Computed values

| compound | symmetry | method | result |
|---|---|---|---|
| TiNiZnAl | F-43m | DFT (r2SCAN) | Al 3p electron count per atom (filled states) 3.0; centre of gravity of the occupied Al 3p states with respect to the Fermi energy -3.96 eV |
| Zr3Au2Al4 | C2/m | DFT (r2SCAN) | (ρλ)_max (worst transport axis) 25.7 ×10⁻¹⁶ Ω m² |
| BaTi₄O₆ | Pmm2 | r²SCAN+U | elastic constant C44 75.4 GPa; elastic constant C55 105 GPa; elastic constant C66 82.4 GPa |
| K₂UPuN₄ | P2/m | DFT (r2SCAN) | net magnetic moment μ 0.50 Bohr magnetons per atom |